| Compound | Symmetry | Case | Method | Remark | Result |
|---|---|---|---|---|---|
| HfO2 | Pca21 | F on O's site next to N on O's site, charge +1, spin 1/2, on the O site with 3 Hf at a mean 2.10 Å and the O site with 3 Hf at a mean 2.10 Å, about C1 symmetry, nucleus: O with 3 Hf at 2.03 to 2.17 Å, 2.63 Å from the atom with the most spin | r²SCAN on HSE06 geometries | the electron may be partly the host's own; in a test radical the isotropic part was over 25% off the all-electron value | ¹⁷O isotropic hyperfine coupling constant -18.8 MHz; ¹⁷O anisotropic hfi parameter (A∥ − a)/2 -8.75 MHz |
| monoclinic zirconia | - | vacancy–Ga complex (V_O–Ga_Zr), charge +2, spin 1/2, on the O site with 3 Zr at a mean 2.09 Å, about C1 symmetry, nucleus: O with 1 Ga at 1.92 Å and 2 Zr at 2.07 to 2.20 Å, 2.57 Å from the atom with the most spin | PBEsol on HSE06 geometries | - | ¹⁷O isotropic hyperfine coupling constant -12.6 MHz; ¹⁷O anisotropic hfi parameter (A∥ − a)/2 -19.2 MHz; ¹⁷O quadrupolar coupling constant CQ -3.21 MHz; site spin magnetisation (Voronoi-cell integration) 0.122 electrons |
| theta-alumina | - | vacancy–Ga complex (V_O–Ga_Al), charge +1, spin 1/2, on the Al site with 4 O at a mean 1.77 Å and the O site with 3 Al at a mean 1.83 Å, about Cs symmetry, nucleus: O with 3 Al at 1.76 to 1.83 Å, 3.34 Å from the atom with the most spin, mean of 2 alike | PBEsol on HSE06 geometries | this charge is never the stable one | ¹⁷O isotropic hyperfine coupling constant -9.95 MHz; ¹⁷O anisotropic hfi parameter (A∥ − a)/2 -2.38 MHz; ¹⁷O quadrupolar coupling constant CQ 4.05 MHz; site spin magnetisation (Voronoi-cell integration) 0.021 electrons |
| alpha-quartz germanium dioxide | P3₁21 | F–F complex (F_O–F_O), charge -1, spin 1/2, about C1 symmetry, nucleus: O with 2 Ge at 1.72 to 1.82 Å, 1.82 Å from the atom with the most spin, the lower in isotropic coupling's size of 2 such | HSE | this charge is never the stable one | ¹⁷O isotropic hyperfine coupling constant -84.3 MHz; ¹⁷O anisotropic hfi parameter (A∥ − a)/2 -8.65 MHz; ¹⁷O quadrupolar coupling constant CQ -7.19 MHz; EFG asymmetry parameter η 0.66; site spin magnetisation (Voronoi-cell integration) 0.059 electrons; site-projected net spin of s character (PAW sphere) 0.009 electrons |
| magnesium oxide (MgO) | - | Na–Li complex (Na_Mg–Li_Mg), charge -1, spin 1/2, about Cs symmetry, nucleus: O with 6 Mg at 2.11 to 2.17 Å, 2.7 Å from the atom with the most spin | PBEsol on HSE06 geometries | HSE06, which gave the structure, may spread the hole too far | ¹⁷O isotropic hyperfine coupling constant -8.21 MHz; ¹⁷O anisotropic hfi parameter (A∥ − a)/2 -19.3 MHz; ¹⁷O quadrupolar coupling constant CQ -2.01 MHz; site spin magnetisation (Voronoi-cell integration) 0.124 electrons |
| β-Ga2O3 | C2/m | Hf on Ga's site next to a vacancy of Ga, charge 0, spin 1, on the Ga site with 4 O at a mean 1.84 Å and the Ga site with 4 O at a mean 1.84 Å, about C2h symmetry, nucleus: O with 2 Ga at 1.98 to 1.99 Å, with the most spin, mean of 2 alike | DD-PBE0 on HSE06 geometries | - | ¹⁷O isotropic hyperfine coupling constant -23.6 MHz; ¹⁷O anisotropic hfi parameter (A∥ − a)/2 -68.1 MHz; ¹⁷O quadrupolar coupling constant CQ -14.9 MHz; site spin magnetisation (Voronoi-cell integration) 0.943 electrons |
| rutile tin dioxide | P4₂/mnm | substitutional Cu on the Sn site (Cu_Sn), charge 0, spin 3/2, about C2v symmetry, nucleus: O with 1 Cu at 1.92 Å and 2 Sn at 2.05 Å, 1.92 Å from the atom with the most spin | PBEsol on HSE06 geometries | the ground state is unsure | ¹⁷O isotropic hyperfine coupling constant -22.5 MHz; ¹⁷O anisotropic hfi parameter (A∥ − a)/2 -6.27 MHz; ¹⁷O quadrupolar coupling constant CQ 6.72 MHz; site spin magnetisation (Voronoi-cell integration) 0.169 electrons |
| HZO (HfZrO₄) | Pc | vacancy–Ta complex (V_O–Ta_Hf), polar orthorhombic phase, Hf and Zr in alternate (001) planes, charge -2, spin 1/2, on the O site with 1 Hf and 2 Zr at a mean 2.11 Å, about C1 symmetry, nucleus: O with 2 Hf at 2.13 to 2.24 Å and 2 Zr at 2.16 to 2.24 Å, 5.15 Å from the atom with the most spin | DD-PBE0 on HSE06 geometries | - | ¹⁷O isotropic hyperfine coupling constant -7.74 MHz; ¹⁷O anisotropic hfi parameter (A∥ − a)/2 -1.30 MHz; ¹⁷O quadrupolar coupling constant CQ -1.38 MHz; site spin magnetisation (Voronoi-cell integration) 0.008 electrons |
| alpha-quartz silica | P3₂21 | Cu–Sn complex (Cuᵢ–Sn_Si), charge 0, spin 1/2, about C1 symmetry, nucleus: O with 1 Si at 1.61 Å, 1 Cu at 2.05 Å and 1 Sn at 2.11 Å, 2.11 Å from the atom with the most spin | HSE | this charge is never the stable one | ¹⁷O isotropic hyperfine coupling constant -135 MHz; ¹⁷O anisotropic hfi parameter (A∥ − a)/2 -25.1 MHz; ¹⁷O quadrupolar coupling constant CQ -2.85 MHz; EFG asymmetry parameter η 0.85; site spin magnetisation (Voronoi-cell integration) 0.157 electrons; site-projected net spin of s character (PAW sphere) 0.015 electrons |
| HfSiO4 | I41/amd | Sb on Hf's site, charge -2, spin 1/2, about D2d symmetry, nucleus: O with 1 Si at 1.65 Å and 2 Hf at 2.08 to 2.21 Å, 4.31 Å from the atom with the most spin, mean of 4 alike | PBEsol on HSE06 geometries | this charge is never the stable one | ¹⁷O isotropic hyperfine coupling constant -4.45 MHz; ¹⁷O anisotropic hfi parameter (A∥ − a)/2 -0.40 MHz; ¹⁷O quadrupolar coupling constant CQ 2.73 MHz; site spin magnetisation (Voronoi-cell integration) 0.003 electrons |